| Formula | Space group | Theory | High-frequency dielectric constant ε_∞ | Refractive index (RI) | Δn | Normal-incidence reflectance below the band gap | α_e [Å³ per formula unit] |
|---|---|---|---|---|---|---|---|
| cesium oxalate (Cs2C2O4) | P21/c, #14 | DFT-HSE06 | 2.39 | 1.55 | 0.023 | 0.046 | 11.7 |